Computed values

With r2SCAN+rVV10, we obtain for the OH adsorption complex on clean Re(0001) (adsorbed as the whole molecule, 0.95 per square nanometre) a shortest adsorbate–surface O–Re distance of 2.15 Å and a largest change in d(O–H) from the free to the adsorbed molecule of -0.011 Å.